First-principles data

Q: What does DFT (r2SCAN) give for the Mo8V3(100) surface [#12] (slab thickness = 9.4 Å)?
A: The mean distance to the nearest neighbour is 2.600 Å, the distance between the film's outermost nuclei is 8.439 Å and the shortest distance between two atoms is 2.445 Å.

Task: estimate the DFT (r2SCAN) result for the FrTe2V(001) surface [#15] (slab thickness = 5.6 Å).
Answer: mean distance to the nearest neighbour 2.904 Å, distance between the film's outermost nuclei 4.436 Å and shortest distance between two atoms 2.482 Å